compound	case	method	remark	result
Se adatom defect on a suspended 1T-HfSe2 monolayer	-	dielectric-dependent range-separated hybrid r2SCAN	one charge is never the lowest in HSE06 (negative U); such values missed their lab check	(−1/−2) defect level above the top of the valence band 1.43 eV; (−1/−2) defect level below the bottom of the conduction band 0.62 eV; ε(-1/-2) vs. vacuum -5.06 eV
reduced-density amorphous InGaZnO4 (ρ = 4.75 g cm⁻³)	In atom (neighbours O at 2.09, 2.10, 2.11, 2.12 and 2.15 Å; nearest metal Zn at 2.97 Å; 4.78 Å from the defect) at an O vacancy (charge +1; the missing O was bonded to 1 In and 2 Zn; nearest metals In at 1.9 Å, Zn at 2.4 Å, Zn at 2.7 Å, Ga at 3.2 Å and Ga at 3.4 Å)	LAK on r2SCAN geometries	not checked against measurements; a learned potential made the glass; the isotropic part lacks core polarization; this form is never the stable one in HSE06	¹¹⁵In isotropic hyperfine coupling constant 143 MHz; smallest-magnitude principal value of the ¹¹⁵In hyperfine tensor 142 MHz; intermediate-magnitude principal value of the ¹¹⁵In hyperfine tensor 142 MHz; ¹¹⁵In A-tensor principal value (largest by absolute value) 145 MHz